DFT results

DFT (r2SCAN) run on La(SH)3 [P6_3/m] finished: quadrupole coupling size (H) = 0.158 MHz, highest NQR line (H) = 0.119 MHz, field gradient Vzz (S) = 16.9 ×10²¹ V/m², field gradient's asymmetry (S) = 0.10, quadrupole coupling size (S) = 28.4 MHz, highest NQR line (S) = 14.2 MHz
DFT (r2SCAN) run on intermetallic Yb3Sn5 [Cmcm] finished: width of hyperbolic range = 0.00 eV, mean interband ε2 from 800 to 2500 nm = 49
r²SCAN+rVV10 run on sodium mercury gold sulfide NaHgAuS2 [Pccm] finished: nearest neighbours (Au–S) = 2.31 Å, nearest neighbours (Hg–S) = 2.61 Å, nearest neighbours (Na–S) = 2.84 Å
DFT (r2SCAN) run on actinium cobalt hydride AcCoH6 [R-3m] finished: mean electron mass = 0.69 m_e